At the r2SCAN with hybrid band edges level, an a-Hf₀.₈Ti₀.₂O₁.₂₂N₀.₅₂ gate dielectric on 4H-SiC (remark: a learned potential made the glass) shows a valence band offset (barrier for holes from 4H-SiC into Hf₀.₈Ti₀.₂O₁.₂₂N₀.₅₂) of 0.985 eV.

According to r2SCAN with HSE06 band edges, a W/Ga₂AsSb(110) Schottky junction (remark: this method failed a lab check: a barrier's change between two contacts on one III–V crystal; this method failed a lab check: a barrier's change between two nitrides or other such compounds on Si or Ge) has an n-type SBH of 0.24 eV and a p-type SBH of 0.17 eV.

At the a dielectric-dependent hybrid + spin-orbit coupling level, the β-Al₁.₂₅In₀.₅Ga₀.₂₅O₃/β-In₀.₂₅Ga₁.₇₅O₃ heterojunction grown on β-Ga₂O₃(001) shows a conduction-band offset (β-In₀.₂₅Ga₁.₇₅O₃ minus β-Al₁.₂₅In₀.₅Ga₀.₂₅O₃) of -0.562 eV, a theoretical bandgap of β-Al₁.₂₅In₀.₅Ga₀.₂₅O₃ of 5.597 eV and a theoretical bandgap of β-In₀.₂₅Ga₁.₇₅O₃ of 4.863 eV.

At the r2SCAN+rVV10 with HSE06 band edges level, AlInP₂(001) (P4̄m2) [zincblende (100)]/HfO₂(001) (P4₂/nmc) shows a valence-band offset (AlInP₂ minus HfO₂) of 3.90 eV and a conduction-band offset (AlInP₂ minus HfO₂) of -0.22 eV.

At the r2SCAN+rVV10 with HSE06 band edges level, a LaRh₂(111) (Fd3̄m) contact on SnNb₂O₆(100) (C2/c) (remark: this method failed a lab check: a barrier's change between two metals on one substrate) shows an n-type SBH of 0.30 eV and a p-type SBH of 2.18 eV.

At the DFT (r2SCAN) level, Mg in place of In at the interface of TiN(001) on InP(001) (1.43×10¹⁴ per cm²) (remark: a nearly equal site gives another shift; a lone dopant may differ; an idealized interface; this method failed its lab check on Si and Ge) shows an energy difference ΔE (In site in the bulk-like region of InP minus main interfacial site) of 0.63 eV, an energy at the In site in the sixth atomic layer of InP relative to the main interface site of 0.42 eV, an energy with respect to the main interfacial site when substituting for indium in the fourth atomic layer of InP of 0.10 eV and a relative energy (In site in the 2nd atomic layer of InP vs. main interface site) of 0.00 eV.

According to DFT (r2SCAN), phosphorus replacing silicon at the interface between Pt₂Si(001) and Si(001) (1.69×10¹⁴/cm²) (remark: the contact is strongly strained; an idealized interface; this method failed its lab check) has an E_seg (from bulk Si) of -0.23 eV, an impurity segregation energy (interface minus bulk Pt₂Si) of -1.04 eV and an E(impurity in Pt₂Si) − E(impurity in Si) of 0.81 eV.

According to r2SCAN+rVV10 with HSE06 band edges, an Y₂BiO₂(101) (I4/mmm) contact on K₂PdCl₄(100) (P4/mmm) (remark: this method failed a lab check: a barrier's change between two metals on one substrate) has an n-type SBH of 0.83 eV and a p-type SBH of 2.22 eV.

At the dielectric-dependent PBE0 level, amorphous BaO on InAs (remark: a learned potential made the glass; this method failed its lab check) shows a theoretical band gap of the dielectric of 3.697 eV.

According to HSE06 + spin-orbit coupling, the CdSe₀.₈₁₂₅Te₀.₁₈₇₅/MgS₀.₃₁₂₅Te₀.₆₈₇₅ heterojunction grown on CdSe₀.₈₁₂₅Te₀.₁₈₇₅(001) has a conduction-band offset (MgS₀.₃₁₂₅Te₀.₆₈₇₅ minus CdSe₀.₈₁₂₅Te₀.₁₈₇₅) of 1.392 eV, a valence-band offset (CdSe₀.₈₁₂₅Te₀.₁₈₇₅ minus MgS₀.₃₁₂₅Te₀.₆₈₇₅) of 0.125 eV, a theoretical bandgap of CdSe₀.₈₁₂₅Te₀.₁₈₇₅ of 1.222 eV and a theoretical bandgap of MgS₀.₃₁₂₅Te₀.₆₈₇₅ of 2.739 eV.

At the r2SCAN+rVV10 with HSE06 band edges level, a HfB₂(101̄1) (P6/mmm) contact on GaSb(110) (F4̄3m) (remark: this method failed a lab check: a barrier's change between two metals on one substrate) shows an n-type SBH of 0.31 eV and a p-type SBH of 0.30 eV.

According to r2SCAN+rVV10 with dielectric-dependent hybrid r2SCAN band edges, MgGeP₂(110) (I4̄2d)/AgGaS₂(110) (I4̄2d) (remark: not checked against measurements) has a valence-band offset (MgGeP₂ minus AgGaS₂) of 0.52 eV and a conduction-band offset (MgGeP₂ minus AgGaS₂) of 0.13 eV.

At the r2SCAN with HSE06 band edges level, a Zr₂Ag/SiGe(110) Schottky junction (remark: this method failed its lab check) shows an n-type SBH of 0.74 eV and a p-type SBH of 0.30 eV.

At the r2SCAN+rVV10 level, La₂O₃(110) (Ia3̄)/Mo(110) (Im3̄m) (remark: this method missed its lab check) shows a cross-plane DC dielectric constant of the film of 16.7.

At the hybrid DFT (HSE06) level, the interface of In₀.₅Al₀.₅As grown on (001) InP shows a valence-band offset (In₀.₅Al₀.₅As minus InP) of 0.19 eV and a conduction-band offset (In₀.₅Al₀.₅As minus InP) of 0.25 eV.

According to r2SCAN+rVV10, Os(0001) on W2C(101) (ζ-Fe2N structure) has a work of separation W_sep of 4.68 J/m², a work of adhesion (capped at twice the metal surface energy) of 4.68 J/m², a wetting angle θ of 73 degrees and a vertical distance across the interface of 2.07 Å.